HSE06 ΔSCF on r2SCAN geometries run on reduced-density amorphous InGaZnO4 (ρ = 5.53 g cm⁻³), In atom (neighbours O at 2.05, 2.13, 2.16, 2.17 and 2.31 Å; nearest metal Ga at 3.10 Å; 2.26 Å from the defect) at an O vacancy (charge +2; the missing O was bonded to 2 In and 2 Ga; nearest metals In at 2.3 Å, Ga at 2.5 Å, In at 2.6 Å, Ga at 3.0 Å and Ga at 3.3 Å) (remark: not checked against measurements; a learned potential made the glass; without the cell's charged background, about 0.2 eV higher per unit of positive charge) finished: In 3d binding energy relative to the average for indium in the defect-free film = 0.57 eV
transition-state theory on rev-vdW-DF2//r2SCAN+rVV10 run on methylated amorphous SiO2 (a model of SiOCH), with 2.8 Si-CH3 and 1.4 OH per nm², tricarbonyl(trimethylenemethane)ruthenium adsorbed on a full inhibitor layer of (dimethylamino)dimethyl(3,3,3-trifluoropropyl)silane (bound by SiMe2(C2H4CF3)(NMe2) + H* → SiC5H10F3* + C2H7N; 0.7 per nm²), 1.45 nm² cell (remark: not checked against measurements; one patch of a glass that a learned potential made; the slab may have a lower form; with estimated vibrations) finished: common logarithm of k_des in s⁻¹ for the molecularly adsorbed species leaving intact at 150 °C = 12.6